DFT results

Formula; Space group; System; Theory; Remark; Result; lab value
Ag2CuSn; Pmm2; +1% uniaxial strain along [001], other dimensions held; r2SCAN; -; "electronic density of states near the Fermi level (within about 0.2 eV) 0.263 states/eV per atom; strain-induced change in total energy 0.611 meV/atom; applied uniaxial stress (σ > 0 for tension) 1.232 GPa"; -
Rb₂Sn₂H₅Br; P4/mmm; at p = 3 GPa; optB86b-vdW; doubtful; electronic density of states near the Fermi level (within about 0.2 eV) 0.063 states/eV per atom; -
B2 RuAl; Pm-3m; -0.75% biaxial strain in the (111) plane; WC+SOC; -; "electronic density of states near the Fermi level (within about 0.2 eV) 0.759 states/eV per atom; mean Fermi velocity ⟨vF⟩ 5.658 10⁵ m/s"; -
Sb₂S₂Te; I4/mmm; at p = 1 GPa; PBE+D3; doubtful; electronic density of states near the Fermi level (within about 0.2 eV) 0.141 states/eV per atom; -
B2 CoFe; -; -; PBE; -; "electronic density of states near the Fermi level (within about 0.2 eV) 0.716 states/eV per atom; mean Fermi velocity ⟨vF⟩ 3.909 10⁵ m/s; spin polarisation in the vicinity of the Fermi level -56.01 %; max. atomic spin moment ms 2.783 μB"; ordered moment = 2.9 μB (for Fe, ordered alloy, neutron diffraction and magnetometer)
fcc Pt; -; -; LDA; -; "electronic density of states near the Fermi level (within about 0.2 eV) 1.775 states/eV per atom; mean Fermi velocity ⟨vF⟩ 4.347 10⁵ m/s"; -
TaC; Fm-3m; on the lattice of PaC; PBEsol; -; "electronic density of states near the Fermi level (within about 0.2 eV) 0.506 states/eV per atom; mean Fermi velocity ⟨vF⟩ 6.753 10⁵ m/s"; -
Ti5VC4; P-3m1; -; LAK; -; electronic density of states near the Fermi level (within about 0.2 eV) 0.395 states/eV per atom; -
Ag₃Cu₂NiSn₂; Amm2; -2.25% (010) biaxial strain; RPBE; -; electronic density of states near the Fermi level (within about 0.2 eV) 0.400 states/eV per atom; -
rutile VO₂; -; at p = 2.5 GPa; LDA; -; electronic density of states near the Fermi level (within about 0.2 eV) 0.765 states/eV per atom; -
cubic Laves phase HfZn₂; -; -; WC; -; electronic density of states near the Fermi level (within about 0.2 eV) 1.172 states/eV per atom; -
SnBiBr; P3m1; at 1 GPa; PBEsol; -; "electronic density of states near the Fermi level (within about 0.2 eV) 0.419 states/eV per atom; mean Fermi velocity ⟨vF⟩ 8.241 10⁵ m/s"; -
β-TiBr₃; -; ε_biax = +3.6% in the (0001) plane, all other strains zero; PBE+D3(BJ); doubtful; "electronic density of states near the Fermi level (within about 0.2 eV) 0.655 states/eV per atom; spin polarisation in the vicinity of the Fermi level 66.40 %"; -
W₂MoHfSi₅; Cm; -; rev-vdW-DF2; -; electronic density of states near the Fermi level (within about 0.2 eV) 0.066 states/eV per atom; -
Mn₂PtNi₅; Cmmm; +2% strain applied along the [100] axis; PBEsol; -; "electronic density of states near the Fermi level (within about 0.2 eV) 1.067 states/eV per atom; spin polarisation in the vicinity of the Fermi level 10.49 %; max. atomic spin moment ms 3.180 μB; strain-induced change in total energy 2.445 meV/atom; applied uniaxial stress (σ > 0 for tension) 3.545 GPa"; -
MnNiSe₂; P3̄m1; -; PBEsol; -; "electronic density of states near the Fermi level (within about 0.2 eV) 0.472 states/eV per atom; mean Fermi velocity ⟨vF⟩ 3.667 10⁵ m/s; spin polarisation in the vicinity of the Fermi level 29.57 %; max. atomic spin moment ms 3.457 μB"; -